Simulation summary

formula & symmetry & functional & result \\
\hline
CaPd2Ge2 & I4/mmm & DFT-LDA & electronic DOS in a window of about ±0.2 eV centered on the Fermi energy 0.516 states/eV per atom \\
AlBP$_2$ & R3m & DFT (PBEsol) & G$_{VRH}$ 72.28 GPa; isotropic Young's modulus in the Voigt–Reuss–Hill (VRH) scheme 177.3 GPa; elastic stiffness c11 198.2 GPa; elastic stiffness c12 48.08 GPa; elastic stiffness c13 52.46 GPa \\
ordered K$_{0.5}$Na$_{0.5}$F & P4/mmm & DFT (PBEsol) & K$_0$ 39 GPa \\
CaZnO$_2$ & I4$_1$/amd & r2SCAN meta-GGA & volume per atom 11.9 A^3/atom \\